First-principles data

With Band-to-band tunnelling model with HSE06 gap and PBE momentum matrix elements, we obtain for a 20-µm-thick diamond-cubic carbon drift layer doped at 2×10¹⁵ cm⁻³ (remark: an upper limit) a decimal logarithm of the current density due to tunnelling at breakdown of -20 A/cm².
Calculations on a 4 µm 4H-Al₃GaN₄ drift layer doped at 2×10¹⁵ cm⁻³ with Band-to-band tunnelling model with HSE06 gap and PBE momentum matrix elements yield a decimal logarithm of the current density due to tunnelling at breakdown of -12.4 A/cm².